Calculated properties

HSE06 on r2SCAN geometries gives an In atom (neighbours O at 2.07, 2.17, 2.20, 2.24 and 2.32 Å; nearest metal Ga at 3.09 Å; 2.11 Å from the defect) at an O vacancy (charge +1; the missing O was bonded to 2 In and 2 Ga; nearest metals Ga at 1.9 Å, In at 2.1 Å, Ga at 2.5 Å, In at 2.6 Å and Ga at 3.4 Å) in amorphous InGaZnO4 of low density (5.53 g/cm³) (remark: a learned potential made the glass; this form is never the stable one in HSE06) a net s spin on the atom (in its PAW sphere) of 0.038 electrons, a net p spin on the atom (in its PAW sphere) of 0.027 electrons and a net d spin on the atom (in its PAW sphere) of 0.012 electrons.